DFT results

Within ωB97M-V/SMD//B3LYP-D4 with no outer waters, aqueous [VO2(C4H6O6)(H2O)3]⁺ (distorted octahedral, singlet, ligand bound by 1 carboxyl O, protonated at alcohol O ×2 and carboxyl O ×2; ligand, in any protonation state: L-tartrate) is found to have a V–O(carboxyl) Wiberg bond index of 0.15, a smallest V–O(oxo) WBI of 1.92, a highest Wiberg bond index between vanadium and an oxo oxygen of 1.94, a minimum vanadium–water Wiberg bond index of 0.19 and a max Wiberg BO for V–aqua bonds of 0.37.